CaHf$_{3}$N$_{4}$ in P6$_{3}$/mmc, No. 194, Nb$_{\mathrm{Ca}}$ center, 1-in-6 replacement
functional: r2SCAN+SOC
density of states within about 0.4 eV of the Fermi level: 0.240 states/eV per atom

Ti$_{4}$Cu$_{3}$Al in P4mm, No. 99, V$_{\mathrm{Cu}}^{0}$ center (site 3 of 3), simulation box of 32 atoms
functional: HSE12s
density of states within about 0.4 eV of the Fermi level: 0.409 states/eV per atom

D019 WCo3 in P63/mmc, Sr substituting for W, 1 in 6
functional: BEEF-vdW
density of states within about 0.4 eV of the Fermi level: 1.047 states/eV per atom
spin polarisation near the Fermi level: -14.84 %
net spin moment of the cell: 6.638 μB
largest spin moment on one atom: 0.499 μB

HfTiGa2 in P4/mmm, hafnium-site scandium, 1 in every 8 substituted
functional: PBEsol
density of states within about 0.4 eV of the Fermi level: 0.701 states/eV per atom

LaRu$_{2}$GeP in I4mm, No. 107, V$_{\mathrm{Ru}}^{0}$ center, simulation box of 25 atoms
functional: HSEsol
density of states within about 0.4 eV of the Fermi level: 0.358 states/eV per atom

Mn$_{4}$SnSb$_{3}$ in P-6m2, No. 187, In$_{\mathrm{Sn}}$ center, 1-in-4 replacement
functional: PBEsol
density of states within about 0.4 eV of the Fermi level: 0.753 states/eV per atom
spin polarisation near the Fermi level: -29.34 %
net spin moment of the cell: 44.7 μB
largest spin moment on one atom: 2.964 μB

TaPd in P4/nmm, No. 129, Sc$_{\mathrm{Ta}}$ center, 1-in-16 replacement
functional: r2SCAN+SOC
density of states within about 0.4 eV of the Fermi level: 0.482 states/eV per atom

InSn in Pmmn, No. 59
functional: MS-PBEl
density of states within about 0.4 eV of the Fermi level: 0.469 states/eV per atom

Hf3TiBi2P2 in P3m1
functional: PBEsol
density of states within about 0.4 eV of the Fermi level: 0.365 states/eV per atom
shear modulus (Hill average): 67.48 GPa
Young's modulus (Hill average): 170.4 GPa
elastic constant C11: 179.3 GPa
elastic constant C12: 78.96 GPa
elastic constant C13: 92.60 GPa

Y$_{3}$Ag$_{3}$SnSe$_{8}$ in R-3m, No. 166, Pt$_{\mathrm{Ag}}$ center, 1-in-6 replacement
functional: PBEsol
density of states within about 0.4 eV of the Fermi level: 0.167 states/eV per atom

Ir$_{4}$AgRh$_{2}$ in Amm2, No. 38
functional: HSE06
density of states within about 0.4 eV of the Fermi level: 0.842 states/eV per atom

Sn$_{4}$PbHgSe$_{6}$ in C2/m, No. 12
functional: HSE06
density of states within about 0.4 eV of the Fermi level: 0.144 states/eV per atom

Y10In3Sn3 in P-62m, neutral In vacancy, 32-atom cell
functional: r2SCAN
density of states within about 0.4 eV of the Fermi level: 0.723 states/eV per atom

ZrTa$_{2}$Pt$_{2}$Se$_{10}$ in P3m1, No. 156
functional: vdW-DF2
density of states within about 0.4 eV of the Fermi level: 0.327 states/eV per atom

PtIn$_{5}$ in I4/mcm, No. 140
functional: HISS
density of states within about 0.4 eV of the Fermi level: 0.204 states/eV per atom

Ta$_{5}$C$_{2}$N$_{3}$ in P-6m2, No. 187, V$_{\mathrm{N}}^{0}$ center (site 2 of 2), simulation box of 40 atoms
functional: HLE17
density of states within about 0.4 eV of the Fermi level: 0.423 states/eV per atom